Calculated properties

Compound & Space group & System & Theory & Remark & Result \\
\hline
CdPd$_{6}$Au & #123 & - & rVV10 & doubtful: it includes the strain energy of another functional's geometry & E$_{f}$ -0.10 eV atom⁻¹ \\
ScIn$_{2}$GaN$_{4}$ & #65 & +0.75% uniaxial strain along [001] & DFT-LDA & - & calculated direct band gap 0.426 eV \\